Computed values

Calculations on BHf$_2$Se in R$\bar{3}$m with r²SCAN yield a formation energy of -1.13 eV/atom.

With r2SCAN+rVV10, we obtain for C$_{14}$H$_8$ClCuN$_4$ in P2/c an electrons per atom (filled shells, Cu 3d) of 9.7, a band centre from the valence band top (filled shells, Cu 3d) of -1.21 eV, an electrons per atom (filled shells, C 2p) of 2.4, a band centre from the valence band top (filled shells, C 2p) of -6.75 eV, an electrons per atom (filled shells, N 2p) of 3.3 and a band centre from the valence band top (filled shells, N 2p) of -5.81 eV.

With r2SCAN+U, we obtain for AgCu$_3$F$_6$ in C2/m a field gradient Vzz (Ag) of 7.63 ×10²¹ V/m² and a field gradient's asymmetry (Ag) of 0.39.

With r2SCAN + spin-orbit coupling, we obtain for Y6O5F8 in P21/c a valence spin splitting of 0.00 meV, a valence spin splitting coefficient α of 0.00 eV Å, a conduction spin splitting of 0.00 meV and a conduction spin splitting coefficient α of 0.00 eV Å.

With r²SCAN, we obtain for AgPtSc$_2$ in P4/mmm a computed band gap with spin-orbit coupling of 0.00 eV.

Calculations on AsLiO$_5$Sn in C2/c with r²SCAN yield a hole mass (at 12° from the normal to the bc plane) of 2.4 m_e, a hole mass (at 12° from c) of 3.7 m_e and a hole mass (along b) of 26 m_e.

Calculations on IrLa$_2$Mg$_4$Ni in Amm2 with r²SCAN yield a states at the Fermi level per eV per atom of its element (La 5d) of 0.99, a states at the Fermi level per eV per atom of its element (La 4f) of 0.13, a states at the Fermi level per eV per atom of its element (Ni 3d) of 0.41 and a states at the Fermi level per eV per atom of its element (Ir 5d) of 0.37.

With r2SCAN+rVV10, we obtain for C13H14N4S in Pc a mean Bader charge (C) of 0.27 e, a mean Bader charge (H) of 0.13 e, a mean Bader charge (N) of -1.31 e and a mean Bader charge (S) of -0.12 e.